Simulation summary

Calculations on Sr2LuAsO6 in Fm-3m with BLYP yield an incompressibility of 136 GPa. With DFT (r2SCAN), we obtain for CuAl2-type iron hemiboride (at 8 GPa) a magnetic moment per atom of 1.51 μ_B/atom. As measured, Fe2B (I4/mcm) at ambient pressure has a saturation moment per atom of 1.27 μB (extrapolated to 0 K). With DFT (PBEsol), we obtain for K2YBiSe2S2 in P2/m an average high-frequency dielectric constant of 6.594 and a polarization-averaged long-wavelength refractive index of 2.568. With DFT (PBEsol), we obtain for TiSiC2 in R3m a lowest zone-center optical phonon frequency (negative if imaginary) of 164.2 cm⁻¹, an average high-frequency dielectric constant of 13.28 and a polarization-averaged long-wavelength refractive index of 3.644. Calculations on ordered In0.125Al0.875N in P3m1 with DFT (r2SCAN) yield a theoretical bandgap energy of 1.85 eV. Calculations on Ba4BiAsO8 in Cmmm (+1.5% uniaxial strain along [100], other dimensions held) with HISS+SOC yield a theoretical bandgap energy of 2.93 eV. Calculations on intermetallic VWRhPt in Pmmm (+1.5% shear strain between [100] and [001]) with hybrid DFT (HSE06) yield a N(E) within ~0.2 eV of EF of 0.387 states/eV per atom, a mean Fermi velocity ⟨vF⟩ of 7.352 10⁵ m/s, an E_strain of 1.843 meV per atom and a shear stress σs of 2.774 GPa. Calculations on Al2PSb in P-4m2 with hybrid DFT (HSE06) yield a theoretical bandgap energy of 1.24 eV.